Q: What does optB88-vdW//rev-vdW-DF2 give for the reaction CH3NC* + O* → CH2NC* + OH* on the Mo(110) surface (remark: not checked against measurements)?
A: The energy change of the surface reaction, each species adsorbed on its own is 1.19 eV.

Q: What does RPBE//r2SCAN+rVV10 give for the reaction MoO2Cl2 → MoOCl2* + O* on clean NiAl(110) surface (0.92 nm² cell) (remark: not checked against measurements; other bonds change too)?
A: The final-state energy with products adsorbed, relative to reactants at infinite separation is -0.29 eV.

Task: estimate the r2SCAN+rVV10//rev-vdW-DF2 result for SiHCl2(ads) → SiHCl(ads) + Cl(ads) on the Ni(111) surface (remark: not checked against measurements).
Answer: energy change of the surface reaction, each species adsorbed on its own -0.61 eV

Q: What does optB88-vdW//r2SCAN+rVV10 give for the reaction O-H* + MoO2Cl2 → O-MoOCl2(OH)* at a full inhibitor layer of acetic acid (bound by AcOH + OH* → C2H3O2* + H2O; 3.9 per nm²), less one molecule per cell, on amorphous Ta2O5 with 4.7 OH per nm² (1.27 nm² cell) (remark: not checked against measurements; one patch of a glass that a learned potential made; other bonds change too; the slab has a lower form)?
A: The final-state energy with products adsorbed, relative to reactants at infinite separation is -1.16 eV.

Q: What does RPBE//rev-vdW-DF2 give for the reaction Ir(acac)(CO)* → Ir(acac)* + CO* on Al/Ir-terminated IrAl(110) (acac: acetylacetonate) (remark: this method puts whole depositions too far uphill)?
A: The energy change of the surface reaction, each species adsorbed on its own is 0.03 eV.

Task: estimate the r2SCAN+rVV10//rev-vdW-DF2 result for the reaction hfac* → CHC(CF3)O* + CF3CO* on Ir(211) (hfac: hexafluoroacetylacetonate) (remark: not checked against measurements).
Answer: energy change of the surface reaction, each species adsorbed on its own -0.49 eV

Q: What does optB88-vdW//rev-vdW-DF2 give for the reaction Ru(CH2CHCH2)(cod)* → Ru(CH2CHCH2)* + cod* on Ru(0001) (cod: 1,5-cyclooctadiene) (remark: this method puts whole depositions too far uphill)?
A: The energy change of the surface reaction, each species adsorbed on its own is -0.23 eV.

Task: estimate the rev-vdW-DF2 result for the reaction Ti(N(CH3)2)2(NH2)(Cp)* + H* → Ti(N(CH3)2)(NH2)(Cp)* + HN(CH3)2* on N/Ti-terminated TiN(100) (remark: this method puts whole depositions too far uphill).
Answer: energy change of the surface reaction, each species adsorbed on its own -1.24 eV

Task: estimate the r2SCAN+rVV10//rev-vdW-DF2 result for SiH2I2* → SiH2I* + I* on the Si-terminated (10-11) surface of hexagonal MoSi2 (remark: not checked against measurements; the surface itself rearranges).
Answer: energy change of the surface reaction, each species adsorbed on its own -1.54 eV

Q: What does rev-vdW-DF2 give for Si3H8 dissociation into SiH3SiH2 and SiH3 on the Si-terminated (011) surface of PtSi (lattice axes b < a < c) (remark: not checked against measurements)?
A: The energy change of the surface reaction, each species adsorbed on its own is -1.57 eV.

Q: What does r2SCAN+rVV10//rev-vdW-DF2 give for the elementary step PH2* + * → PH* + H* on NiSi2(111) with Si termination (remark: not checked against measurements)?
A: The energy change of the surface reaction, each species adsorbed on its own is -0.18 eV.

Q: What does optB88-vdW//rev-vdW-DF2 give for the reaction Mo((CH3)3CN)2(N(CH3)2)(NH2)* → Mo((CH3)3CN)2(N(CH3)2)(NH)* + H* on Mo/N-terminated β-Mo2N(001) (remark: this method puts whole depositions too far uphill; the program warned about an electronic state)?
A: The energy change of the surface reaction, each species adsorbed on its own is 0.32 eV.

Q: What does r2SCAN+rVV10//rev-vdW-DF2 give for the surface step Al(CH3)3Cl* + Ti(CH3)Cl2* → Ti(CH3)2Cl2* + Al(CH3)2Cl* on the aluminum-terminated (110) face of Al3Ti (remark: this method puts whole depositions too far uphill; may include the slab's own magnetism; an adsorbate has partly split)?
A: The energy change of the surface reaction, each species adsorbed on its own is -0.51 eV.

Q: What does r2SCAN+rVV10 give for the reaction Ga (adatom) + In (top layer) → Ga (top layer) + In (adatom) (an adatom's exchange into the top layer) on clean InN(11-20) surface (1.40 nm² cell) (remark: not checked against measurements)?
A: The reaction energy is -1.12 eV and the ΔE_r to the product at the lowest-energy site found is -1.21 eV.

Task: estimate the RPBE//rev-vdW-DF2 result for the decomposition of CHNH2* into CHNH* and H* over Si/Ti-terminated TiSi2(131) in the C54 phase (lattice constants ordered a < b < c) (remark: not checked against measurements).
Answer: energy change of the surface reaction, each species adsorbed on its own -0.01 eV

Q: What does r2SCAN+rVV10 give for the reaction H* + H* → H2(g) (recombinative desorption) at neighbouring atoms of two dimers in one row (Si-H and Si-H) on Si(001)-(2×1):H with one As atom at the nearest non-bonded equivalent top-layer site to the reaction site (no H on As, 2.36 nm² cell) (remark: not checked against measurements)?
A: The reaction energy with products at infinite separation is 2.31 eV, the reaction energy with products still adsorbed is 2.26 eV and the desorption energy E_des (gaseous product) is 0.04 eV.

Task: estimate the r2SCAN+rVV10//rev-vdW-DF2 result for the reaction AlCl3I* → AlCl2I* + Cl* on Al-terminated θ-CuAl2(001) (remark: this method puts whole depositions too far uphill).
Answer: energy change of the surface reaction, each species adsorbed on its own -0.03 eV

Task: estimate the r2SCAN+rVV10//rev-vdW-DF2 result for dissociation of adsorbed Ir(CH2CHCH2) into adsorbed Ir(CH2CHCH) and an adsorbed H atom on Si-terminated IrSi(011) (axes b < a < c) (remark: this method puts whole depositions too far uphill).
Answer: energy change of the surface reaction, each species adsorbed on its own 0.36 eV

Q: What does r2SCAN+rVV10 give for the reaction Si-CH3 + H2O → Si-OH + CH4 of one molecule with one Si-CH3 bond in low-k organosilicate glass (SiCOH) with a 1:3 CH3:Si ratio (Si30C10O55H30 supercell) (at one 1.83 Å bond picked for a low product, with the attacked Si bonded to 3 O and 1 C, and the leaving C to 3 H and 1 Si at angles of 109°, 112° and 113° to the bond) (remark: this method missed its lab check on reaction energies; the glass is a bond-switching model)?
A: The reaction energy E_rxn (w.r.t. the isolated molecule and bare glass, by-product outgassed, negative if downhill) is -1.43 eV.

Task: estimate the RPBE//r2SCAN+rVV10 result for the reaction Ru(tmm)(CO)3 → C7H5O3Ru* + H* (by C-H scission; Ru(tmm)(CO)3 = tricarbonyl(trimethylenemethane)ruthenium) on bare Co(0001) (0.84 nm² cell) (remark: not checked against measurements).
Answer: final-state energy with products adsorbed, relative to reactants at infinite separation 0.08 eV

Task: estimate the rev-vdW-DF2//r2SCAN+rVV10 result for the etch step (*O)3Ti(OH) + HF(g) + H2O(g) → (*O)3TiF + H2O(g) + H2O(g) (HF replacing OH, with H2O as the proton's relay; Ti in place of the reacting Si atom) on (101) surface of α-cristobalite SiO2 with a single-silanol density of 4.9 nm⁻² (1.63 nm² cell) (remark: not checked against measurements).
Answer: overall reaction energy (isolated reactants to isolated products) -0.39 eV, adsorbed product complex energy with respect to the isolated reactants -1.68 eV and energy change on desorption of both gaseous product molecules 1.29 eV

Task: estimate the rev-vdW-DF2 result for BF3(ads) → BF2(ads) + F(ads) on the Rh(111) surface (remark: not checked against measurements).
Answer: energy change of the surface reaction, each species adsorbed on its own 0.94 eV

Q: What does optB88-vdW//r2SCAN+rVV10 give for the reaction [C6H13S]* + HfCl4 → Cl* + [C6H13S]HfCl3 at a full inhibitor layer of hexanethiol (bound by HexSH + OH* → C6H13S* + H2O; 4.2 per nm²) on amorphous HfO2 surface with an OH density of 6.7 nm⁻² (1.19 nm² cell) (remark: not checked against measurements; one patch of a glass that a learned potential made; other bonds change too; the separated products may be too high)?
A: The overall reaction energy, separated reactants to separated products is 0.57 eV.

Task: estimate the rev-vdW-DF2 result for scission of Al(C2H5)I* into Al(C2H5)* and I* on γ-TiAl(110) terminated by Al (remark: this method puts whole depositions too far uphill).
Answer: energy change of the surface reaction, each species adsorbed on its own 0.03 eV

Q: What does optB88-vdW//rev-vdW-DF2 give for the surface reaction P(CH3)2_ads → PCH3_ads + CH3_ads over Cu(111) (remark: not checked against measurements)?
A: The energy change of the surface reaction, each species adsorbed on its own is 0.69 eV.

Task: estimate the RPBE//rev-vdW-DF2 result for the elementary step SiClF3* + * → SiF3* + Cl* on tetragonal WSi2(112) with Si termination (remark: not checked against measurements).
Answer: energy change of the surface reaction, each species adsorbed on its own -1.23 eV

Q: What does r2SCAN+rVV10 give for the reaction [C5H14NSi]* + Hf(MeCp)2Me(OMe) → Me* + [C5H14NSi]Hf(MeCp)2(OMe)* (Hf(MeCp)2Me(OMe) = methoxo(methyl)bis(methylcyclopentadienyl)hafnium) at a full inhibitor layer of (dimethylamino)trimethylsilane (bound by SiMe3(NMe2) → SiC5H14N* + ½ H2; 2.0 per nm²) on bare W(110) (1.48 nm² cell) (remark: not checked against measurements; other bonds change too)?
A: The final-state energy with products adsorbed, relative to reactants at infinite separation is -0.05 eV.

Q: What does HSE06-D3(BJ)//r2SCAN+rVV10 give for the reaction NH2* + PhCOOH → C7H5O2* + NH3 (PhCOOH = benzoic acid) on a-Si3N4 with 4.3 NH2/nm² and 4.3 NH/nm² (1.16 nm² cell) (remark: not checked against measurements; its edge-sharing tetrahedra may be unusually reactive; one patch of a glass that a learned potential made; the slab has a lower form)?
A: The final-state energy with products adsorbed, relative to reactants at infinite separation is -1.02 eV, the overall reaction energy, separated reactants to separated products is -0.70 eV and the desorption energy E_des of the gas-phase product is 0.33 eV.

Q: What does r2SCAN+rVV10//rev-vdW-DF2 give for the reaction Pt(CH3)2* → Pt(CH3)* + CH3* on Pt(111) (remark: this method puts whole depositions too far uphill)?
A: The energy change of the surface reaction, each species adsorbed on its own is -0.14 eV.

Task: estimate the RPBE//rev-vdW-DF2 result for the reaction Sc(cyclo[CCHCHCHCH])* → Sc* + cyclo[CCHCHCHCH]* on Al/Sc-terminated Al3Sc(111) precovered with 13.8 Al per nm² (1.16 nm² cell) (remark: this method puts whole depositions too far uphill; the surface itself rearranges).
Answer: energy change of the surface reaction, each species adsorbed on its own 2.34 eV

Task: estimate the RPBE//rev-vdW-DF2 result for the reaction TaBr4* → TaBr3* + Br* on Si-terminated TaSi2(10-12) (remark: this method puts whole depositions too far uphill; the surface itself rearranges).
Answer: energy change of the surface reaction, each species adsorbed on its own -0.58 eV

Q: What does RPBE//rev-vdW-DF2 give for the reaction Si3H8* → SiH3SiH2* + SiH3* on Ru/Si-terminated CsCl-type RuSi(110) (remark: not checked against measurements; an adsorbate has partly split; a bond is so stretched that an adsorbate may be little more than its pieces)?
A: The energy change of the surface reaction, each species adsorbed on its own is -0.09 eV.